Simulation summary

Mg$_{3}$VO$_{4}$ (Pm-3m, cubic) / HSE06 / largest atomic spin magnetic moment 2.181 μB
TiRuIrAl (P4mm, tetragonal) / PBE (remark: without LO-TO splitting) / highest-frequency Γ mode without LO–TO splitting 401 cm⁻¹